DFT results

## Sr2NbMoO6 in C2/m
r2SCAN+rVV10 results
magnetic moment: 0.00 μB/atom

## monoclinic cesium pentatitanate (Cs2Ti5O11) in C2/m
r2SCANh results
static dielectric constant ε0: 16.0